Computed values

compound, case, method, remark, decadic logarithm of the uptake rate ratio r(W(110))/r(Si3N4) at 150 °C, decadic logarithm of the uptake rate ratio r(W(110))/r(Si3N4) at 250 °C, decadic logarithm of the uptake rate ratio r(W(110))/r(Si3N4) at 350 °C
bare W(110) versus amorphous Si3N4 with 4.3 NH2 and 4.3 NH per nm², "initial uptake of tetrakis(ethylmethylamido)hafnium after the inhibitor aniline (100 Pa; a layer with a one-molecule gap in each cell wherever it stays), precursor at 10 Pa", transition-state theory on rev-vdW-DF2//r2SCAN+rVV10 (no better than guessing on published processes), "this method missed its lab check on sticking probabilities; first steps on ideal surfaces, not a film's selectivity; one patch of a glass that a learned potential made; the slab has a lower form; this approach missed its lab check on selectivity; uptake on W(110) may be too high", 2.2, 3.5, 4.0